r2SCAN meta-GGA run on CsHg₂GaTe₄ (cesium mercury gallium telluride) in I222, (001) surface, 14.1 Å thick film finished: E_vac − E_VBM = 5.47 eV
r2SCAN meta-GGA run on intermetallic Ca₃Al₄Sn₂ in P31m finished: electronic density of states near the Fermi level (within about 0.4 eV) = 0.312 states/eV per atom
HSE06 hybrid DFT run on double perovskite Ca₂OsInO₆, substitutional aluminum on the indium site (AlIn), 1 in every 4 substituted (remark: not the ground state; doubtful: two programs disagree under PBEsol) finished: total magnetic moment per cell = 12 Bohr magnetons
DFT (PBEsol) run on coesite (SiO2) in C2/c, Re substituting for Si (site 2 of 2), 1 in 8 (remark: doubtful: the cell isn't fully relaxed) finished: total magnetic moment per cell = 1 Bohr magnetons, largest atomic spin magnetic moment = 0.478 Bohr magnetons